First-principles data

We ran HSE06 on a neutral Li antisite on the Ca site (Li(Ca)) in CaCl3Li in R3c, No. 161 (relative to the pure elements, supercell of 40 atoms) (remark: doubtful: it includes the strain energy of another functional's geometry) and found that its formation enthalpy is 5.71 eV. We ran PBEsol on Fr3IO in P63/mmc, No. 194 (remark: without LO-TO splitting) and found that its highest Γ-point phonon frequency is 297 1/cm. When the Pb3Se2Te (11-20) surface in P-3m1, No. 164 (4.4 Å thin film) is calculated with PBEsol, the surface energy σ is 0.27 J/m². When CaGe2PtZn in I-4m2, No. 119 is calculated with r²SCAN+SOC, the average DOS within approximately ±0.4 eV of the Fermi level is 0.319 states/eV per atom. We ran HSE06 on Al-site Ir (Ir(Al)) in B2 cobalt aluminide in Pm-3m, No. 221 (1 in every 16 substituted) and found that its average DOS within approximately ±0.4 eV of the Fermi level is 0.278 states/eV per atom. When BrCl5O6Os3 in Fmm2, No. 42 is calculated with MS-PBEl (remark: doubtful: the average over energy may be far from the value at the Fermi level itself, and can even change the other way), the average DOS within approximately ±0.4 eV of the Fermi level is 0.637 states/eV per atom. We ran r2SCAN on the AgAu3Cu2 (1 1 0) surface in P4/mmm, No. 123 (8.0 Å thin film) (remark: doubtful) and found that its average DOS within approximately ±0.2 eV of the Fermi level is 0.340 states/eV per atom. When Ca substituting for Mg in Ba2MgAg7 in P-4m2 (1 in 4) is calculated with optPBE-vdW, the average DOS within approximately ±0.4 eV of the Fermi level is 0.403 states/eV per atom.